H-atom loss on electron ionization of gaseous CoH2 (products: CoH⁺ + H + 2 e⁻)
functional: PBE0-D3(BJ)//ωB97X-D3(BJ)
remark: not checked against measurements
thermochemical threshold at 0 K: 10.31 eV

gas-phase dissociative ionization e⁻ + Ta(NtBu)(OH) → Ta(OH)⁺ + NtBu + 2 e⁻
functional: PBE0-D3(BJ)//ωB97X-D3(BJ)
remark: not checked against measurements; a ground state's spin is unsure
thermochemical threshold at 0 K: 12.74 eV

electron-induced dipolar dissociation of gaseous ZnCl2 into Cl⁻ and ZnCl⁺
functional: r2SCAN-D4//ωB97X-D3(BJ)
remark: not checked against measurements
thermochemical threshold at 0 K: 9.92 eV

gas-phase ion-pair formation e⁻ + CrO2Me2 → Cr(O)Me2⁺ + O⁻ + e⁻
functional: r2SCAN-D4//ωB97X-D3(BJ)
remark: not checked against measurements; the double hybrid and the other functionals disagree
thermochemical threshold at 0 K: 12.50 eV

the gas-phase dissociative ionization e⁻ + In(OAc) → In⁺ + OAc + 2 e⁻
functional: PBE0-D3(BJ)//ωB97X-D3(BJ)
remark: not checked against measurements
thermochemical threshold at 0 K: 9.99 eV

gas-phase DI process e⁻ + MoO(NH2) → 2e⁻ + MoO⁺ + NH2
functional: B2GP-PLYP-D3(BJ)//ωB97X-D3(BJ)
remark: not checked against measurements; a ground state's spin is unsure
thermochemical threshold at 0 K: 11.46 eV

gas-phase dissociative electron attachment e⁻ + SiHEt3 → SiEt3⁻ + H
functional: r2SCAN-D4//ωB97X-D3(BJ)
remark: not checked against measurements
thermochemical threshold at 0 K: 2.96 eV

the gas-phase dissociative ionization e⁻ + MoCp(CO)2(NO) → MoCp(CO)2⁺ + NO + 2 e⁻
functional: B2GP-PLYP-D3(BJ)//ωB97X-D3(BJ)
remark: not checked against measurements; a ground state's spin is unsure
thermochemical threshold at 0 K: 11.05 eV

the gas-phase ion-pair formation e⁻ + CrOF3 → CrF3⁺ + O⁻ + e⁻
functional: ωB97M-V//ωB97X-D3(BJ)
remark: not checked against measurements; unsure, as CCSD(T) disagrees
thermochemical threshold at 0 K: 13.38 eV

Ir(SiH3)(CO)2⁻ + CO channel of dissociative attachment to Ir(SiH3)(CO)3 in the gas phase
functional: PBE0-D3(BJ)//ωB97X-D3(BJ)
remark: not checked against measurements
thermochemical threshold at 0 K: -0.04 eV

gas-phase ion-pair formation e⁻ + Ta(NtBu)(NH2)2 → Ta(NH2)2⁻ + NtBu⁺ (rearranged) + e⁻
functional: PBE0-D3(BJ)//ωB97X-D3(BJ)
remark: not checked against measurements
thermochemical threshold at 0 K: 11.65 eV

the gas-phase dissociative ionization e⁻ + SiHCl → SiH⁺ + Cl + 2 e⁻
functional: CCSD(T)//ωB97X-D3(BJ)
remark: not checked against measurements
thermochemical threshold at 0 K: 12.30 eV

gas-phase dissociative electron attachment e⁻ + GeMe(OMe) → GeMe + OCH3⁻
functional: PBE0-D3(BJ)//ωB97X-D3(BJ)
remark: not checked against measurements
thermochemical threshold at 0 K: 2.31 eV

gas-phase dissociative electron attachment e⁻ + PH2(vinyl) → PH(vinyl) + H⁻
functional: B2GP-PLYP-D3(BJ)//ωB97X-D3(BJ)
remark: not checked against measurements
thermochemical threshold at 0 K: 2.66 eV

gas-phase DI process e⁻ + Te(SiH3)Cl → 2e⁻ + TeCl⁺ + SiH3
functional: CCSD(T)//ωB97X-D3(BJ)
remark: not checked against measurements
thermochemical threshold at 0 K: 11.33 eV

the gas-phase ion-pair formation e⁻ + HfF(NMe2)2 → Hf(NMe2)2⁺ + F⁻ + e⁻
functional: B2GP-PLYP-D3(BJ)//ωB97X-D3(BJ)
remark: not checked against measurements
thermochemical threshold at 0 K: 9.08 eV